Q: What does WC give for a neutral Y monovacancy (VY) in Y2InN3 [Immm] (30-atom simulation cell)?
A: The largest spin moment on one atom is 0.260 μB.

Task: estimate the PBEsol+U result for Mn2TiSnO6 [R3].
Answer: largest spin moment on one atom 4.636 μB

Task: estimate the PBEsol+U result for LiCr3O8 [Pnnm] (remark: not the ground state).
Answer: largest spin moment on one atom 2.716 μB

Q: What does DFT-PBEsol give for a neutral Ge monovacancy (VGe) in spinel magnesium orthogermanate (28-atom simulation cell) (remark: doubtful: the cell, or its vacuum, may be too small for this result)?
A: The largest spin moment on one atom is 0.706 μB.

Task: estimate the DFT-r2SCAN result for a neutral As monovacancy (VAs) (site 6 of 7) in GaAl6As7 [Cm] (42-atom simulation cell).
Answer: largest spin moment on one atom 0.090 μB

Q: What does PBE0 give for Cl substituting for O in tetragonal scheelite BiVO4 [I41/a] (12.5% Cl) (remark: doubtful: differences from other cells or methods may come from unequal k-meshes, smearings or other settings)?
A: The largest spin moment on one atom is 0.698 μB.

Q: What does DFT (LDA) give for NiBrI [R3m]?
A: The largest spin moment on one atom is 1.203 μB.

Task: estimate the DFT-r2SCAN result for a neutral As monovacancy (VAs) (site 4 of 4) in ordered Al0.5Ga0.5As [Cm] (36-atom simulation cell).
Answer: largest spin moment on one atom 0.137 μB

Task: estimate the DFT-PBE result for a neutral Nb monovacancy (VNb) in Ruddlesden–Popper Li2SrNb2O7 [Cmcm] (24-atom simulation cell).
Answer: largest spin moment on one atom 0.763 μB

Task: estimate the DFT-PBEsol result for a neutral H interstitial (H_{i}) in Si2CO6 [C2] (36-atom simulation cell) (remark: doubtful).
Answer: largest spin moment on one atom 0.276 μB

Task: estimate the DFT-PBEsol result for the (110) surface of B2 MnPd [Pm-3m] (8.7 Å film) (remark: not the ground state; doubtful: differences from other cells or methods may come from unequal k-meshes, smearings or other settings).
Answer: largest spin moment on one atom 4.001 μB

Task: estimate the HSEsol result for a 2D form of H2CrO2 [Cmc2_1] (1 layer thick) (remark: not the ground state).
Answer: largest spin moment on one atom 3.008 μB